Simulation summary

Q: What does PBEsol on r²SCAN geometries give for Cr migration by the vacancy mechanism in ZrC in Fm-3m (on Zr's site, paired with a vacancy of Zr) (remark: not checked against measurements; a lower path may be missing; activation energies built on it missed their lab check)?
A: The migration barrier (in all three dimensions) is 5.75 eV and the top of the highest hop in which the guest moves (above the lowest guest-vacancy pair) is 5.55 eV.

Q: What does HSE06 on r²SCAN geometries give for an O atom (bonded to 3 In; 3.68 Å from the defect) at interstitial H (charge +1; as a hydroxyl; nearest metals Zn at 2.5 Å, Zn at 2.5 Å, Zn at 2.7 Å, Zn at 2.7 Å and In at 2.8 Å) in a-InZnO (In:Zn = 1:2) (remark: such values missed their lab check; a learned potential made the glass; the sign means little, as η is near 1)?
A: The quadrupole coupling C_Q of ¹⁷O is -5.79 MHz.

Q: What does r²SCAN ΔSCF on r²SCAN+rVV10 geometries give for a C atom (bonded to O and Ru, and to Cu of the surface; one of 2 alike) of intact adsorbed tricarbonyl(1,3-cyclohexadiene)ruthenium on bare Cu(111) (coverage 1.14 per nm²) (remark: not checked against measurements; partly dissociated, with a bond stretched by over 18%; at best metastable, as a reacted form is lower)?
A: The initial-state part of the C 1s shift (relative to C bonded to O and Ru in gaseous Ru(chd)(CO)3, after adding the adsorbate-free surface's work function) is 0.55 eV and the final-state (screening) part of the C 1s shift (relative to C bonded to O and Ru in gaseous Ru(chd)(CO)3, after adding the adsorbate-free surface's work function) is -2.83 eV.

Task: estimate the RPBE//rev-vdW-DF2 result for the reaction Si₃H₈* → SiH₃SiH₂* + SiH₃* on Ni/Si-terminated NiSi(111) precovered with 8.6 CO per nm² (1.16 nm² of surface per periodic cell) (remark: the barrier may be too high, as the path starts above the reactants' lowest state; the surface itself rearranges; the layer rearranges into a higher form than its reference, and a lower one may exist).
Answer: energy of the transition state relative to the gas-phase reactant 4.64 eV and energy of the transition state less that on the clean surface, both relative to the gas 3.49 eV

Q: What does r²SCAN with half a core hole give for an O atom (neighbours Ga at 1.84 Å (which has 4 O), Ga at 1.85 Å (4 O), Ga at 2.15 Å (5 O)) in a-GaZnO (Ga:Zn = 5:1) (defect-free, melt-quenched sample 1, broadened by 1 eV, energy scale aligned to the experimental peak of ZnO) (remark: such values missed their lab check; a learned potential made the glass)?
A: The onset of the O K-edge absorption (where the cross-section reaches 0.25 Mb) is 532.54 eV, the centroid of the O K-edge absorption (over 528 to 548 eV) is 539.13 eV, the peak energy of the O K-edge absorption (1st of 4 peaks) is 534.4 eV, the peak energy of the O K-edge absorption (2nd of 4 peaks) is 536.7 eV, the peak energy of the O K-edge absorption (3rd of 4 peaks) is 539.7 eV and the peak energy of the O K-edge absorption (4th of 4 peaks) is 547.3 eV.

Q: What does HISS give for Fe on Si's site near the interface of pseudomorphic Si0.75Ge0.25 on Si(001) (2.1 Å into the Si0.75Ge0.25 from interface 1, at a site bonded to 4 Si, Fermi level at the VBM of Si0.75Ge0.25, against bcc Fe and Si) (remark: one site in one model; a hybrid's energy for a metal is a doubtful reference; not checked against measurements)?
A: The formation energy (charge +1) is 2.63 eV, the formation energy (charge 0) is 2.59 eV, the formation energy (charge -1) is 2.88 eV and the formation energy (charge -2) is 3.84 eV.

Q: What does r2SCAN give for a Ga atom (bonded to 4 O; 3.40 Å from the defect) at interstitial H (charge -1; as H on metal; nearest metals Zn at 1.6 Å, Zn at 1.7 Å, Zn at 2.9 Å, Zn at 3.1 Å and Zn at 3.2 Å) in amorphous In-Ga-Zn-O (In:Ga:Zn = 1:3:6) (remark: not checked against measurements; a learned potential made the glass; usually not the lowest form at this charge; includes a lasting rearrangement of the glass; without the cell's charged background, about 0.2 eV higher per unit of positive charge; with the core hole its sign may differ)?
A: The initial-state Ga 1s binding-energy shift (relative to its element's mean in the defect-free film) is -0.02 eV and the initial-state Ga 1s binding-energy shift (relative to the same atom without the defect) is -0.11 eV.

Task: estimate the PBEsol on HSE06 geometries result for the La–Sr complex (LaZr–SrHf) in hafnium zirconate (HfZrO₄) in #7 (polar orthorhombic, layer-by-layer Hf/Zr ordering on (001), defect charge 0, total spin 1/2, defect point group ≈ C1) (remark: the defect's images may have set the spin's place).
Answer: net spin on all the Hf atoms -0.01 electrons, net spin on all the La atoms 0.01 electrons, net spin on all the O atoms 1.02 electrons, net spin on all the Sr atoms 0.00 electrons and net spin on all the Zr atoms -0.02 electrons

Q: What does rev-vdW-DF2//r²SCAN+rVV10 give for the etch step *AlCl + HCl(g) → *AlCl-Cl + H (on 1 O) (HCl splitting its H-Cl bond; once the site has reacted with 1 HCl) on clean alpha-Al₂O₃ (11̄02) (computational cell spanning 1.22 nm² in the surface plane) (remark: not checked against measurements; other bonds change too)?
A: The reaction energy (from the separated reactants to the product) is -1.25 eV.

Task: estimate the r²SCAN+rVV10//rev-vdW-DF2 result for SiH2Cl2 adsorbed on Ru/Si-terminated CsCl-type RuSi(110) precovered with 16.5 Ru per nm² (0.97 nm² cell) (remark: the same calculation in rev-vdW-DF2 missed its lab check on clean surfaces; the program warned about an electronic state; an adsorbed state may be short-lived; it may split as it lands).
Answer: adsorption energy (negative if bound) -1.17 eV

Q: What does r²SCAN+rVV10 on rescaled r²SCAN geometries give for the F interstitial (Fᵢ) in titanium diboride (TiB₂) in #191 (ground-state configuration, F adjacent to 1 B and 3 Ti, for HF reacting to give dissolved F and free H₂) (remark: not checked against measurements)?
A: The solution energy (without zero-point energy) is 6.46 eV and the solution energy (with zero-point energy from r2SCAN) is 6.44 eV.

Task: estimate the r2SCAN result for an In atom (with a share of the trapped electrons; neighbours O at 2.13, 2.13, 2.21 and 2.27 Å; nearest metal In at 2.92 Å; 5.44 Å from the defect) at interstitial H (charge -1; as a hydroxyl; nearest metals In at 2.6 Å, In at 2.7 Å, In at 2.7 Å, In at 2.7 Å and In at 2.9 Å) in glassy In₂O₃ (remark: a learned potential made the glass; it may ionize in a larger cell; metals trap two of the electrons, and in HSE06 such forms are almost never as stable as charge +1).
Answer: gain of s electrons in the atom's sphere (relative to the same atom without the defect) 0.09

Q: What does HSE06 give for a Fe-for-Zr substitution (FeZr) in lead zirconium oxide (PbZrO₃) in #55 (remark: this method missed its lab check on levels)?
A: The emission width at 300 K (hole capture at charge -2) is 0.67 eV.

Task: estimate the ωB97M-V without VV10//ωB97X-D3(BJ) result for gaseous MgCp(vinyl) (name: (cyclopentadienyl)(vinyl)magnesium).
Answer: dipole moment 1.13 D

Task: estimate the ωB97X-D3(BJ) result for the transition state of the gas-phase ligand exchange Ru(CH2CHCH2)2(cod) + SiH3N(CH3)2 → Ru(CH2CHCH2)(N(CH3)2)(cod) + SiH3CH2CHCH2 (singlet path; cod: 1,5-cyclooctadiene).
Answer: Ru-C distance (breaking bond) 2.48 Å, Ru-C Mayer bond order (breaking bond) 0.29, Si-N distance (breaking bond) 1.91 Å, Si-N Mayer bond order (breaking bond) 0.64, Ru-N distance (forming bond) 2.20 Å and Ru-N Mayer bond order (forming bond) 0.35

Task: estimate the DD-RSH-CAM result for Cd on B's site in Al7BN8 in Cm (an ordered alloy) (remark: a charge may not be stable; this method missed its lab check on levels).
Answer: emission width at 300 K (electron capture at charge 0) 0.58 eV

Task: estimate the HSE06 ΔSCF on r²SCAN+rVV10 geometries result for a C atom (in C5H9O2; bonded to H, O and 2 C) of reacted acetylacetone (enol) (turned into C5H9O2 (with H from the slab, on Si)) on α-cristobalite SiO₂(101) with 4.9 Si-H groups per nm² (at a coverage of 0.61/nm²) (remark: not checked against measurements; other products may be lower).
Answer: core-level C 1s binding-energy shift (relative to C bonded to O and 2 C in gaseous Hacac, 1.25, 1.43 and 1.50 Å from its heavy neighbours) -1.03 eV

Q: What does r2SCAN give for Zn at the coincidence interface of Ru(0001) with O-terminated α-quartz SiO2(0001) (substituting for Ru 0.2 Å from the interface plane, one solute atom per 0.82 nm², matched at 13:4 surface cells, rotated by 13.9°, SiO2 strained by -0.9% and -0.9%) (remark: not checked against measurements; an idealized interface, with no sites tried inside the SiO2; may depend strongly on the coverage)?
A: The segregation energy from a substitutional site in bulk Ru (negative if bound) is -1.03 eV.

Task: estimate the DD-PBE0 result for hydrogen substituting for oxygen (H_O) in amorphous InGaZnO₄ generated with a cooling rate of 270 K/ps (site mean) (remark: a learned potential made the glass; not checked against measurements; some of its traps are shallow in r2SCAN, and may ionise in a larger cell; leaves out sites that trap nothing; at some sites another trap is over 1 eV lower).
Answer: transition level below conduction band (+1/-1) -0.17 eV

Task: estimate the BEEF-vdW on rescaled rev-vdW-DF2 geometries result for Sb substituting for one Si atom at a depth of 2.1 Å in Sc-terminated ScSi(010) (lattice constants c < a < b) (remark: the same calculation in rev-vdW-DF2 missed its lab check on pure metals; reference state: run without spin, though it may be magnetic).
Answer: segregation energy (from the like site 5.4 Å deep, negative if this site is favored) -0.04 eV

Task: estimate the LAK on r²SCAN geometries result for an O atom (bonded to 3 In at 2.02 to 2.08 Å) in amorphous In-Ga-Zn-O (In:Ga:Zn = 3:1:1) (defect-free quenched configuration #5) (remark: such values missed their lab check; a learned potential made the glass).
Answer: quadrupole coupling C_Q of ¹⁷O 4.38 MHz

Task: estimate the r2SCAN result for Be on Al's site next to interstitial H in wurtzite AlN in P63mc (charge 0) (remark: such values missed their lab check, which had only other elements).
Answer: initial-state Al 2p binding-energy shift from the perfect crystal (mean over 3 atoms 3.0 Å from the defect's centre) 0.03 eV, initial-state Al 2p binding-energy shift from the perfect crystal (mean over 3 atoms 3.1 Å from the defect's centre) -0.03 eV, initial-state Al 2p binding-energy shift from the perfect crystal (mean over 3 atoms 3.3 Å from the defect's centre) -0.05 eV and initial-state Al 2p binding-energy shift from the perfect crystal (one atom 5.2 Å from the defect's centre) 0.08 eV

Q: What does rev-vdW-DF2 give for an ordered monolayer of the phosphonic acid C6H2F5O3P (R-PO(OH)2 → RPO3H* + H*, R = pentafluorophenyl, H* on a surface anion) on bare monoclinic WO3(001) (1.84 molecules per nm², 1 per cell) (remark: this kind of calculation missed its lab check; such changes were mostly too negative; protons moved, so the layer isn't quite the equation's product)?
A: The change in work function on coating (the step in the vacuum level, with no band bending) is -0.76 eV.

Q: What does harmonic transition-state theory on optB88-vdW//rev-vdW-DF2 give for SiCl₄* dissociation to SiCl₃* + Cl* on the Co/Si termination of CoSi(100), EtCp-precovered at 1.9 nm⁻² (1.56 nm² of surface per periodic cell) (remark: the same calculation in rev-vdW-DF2 missed its lab check on clean surfaces' barriers; any barrier to entering the layer is left out; DFT didn't follow the whole path; may be too fast, as any rise to the separated fragments isn't counted)?
A: The log10 of the reaction probability per collision from the gas (300 °C, if the layer doesn't block it) is -1.2.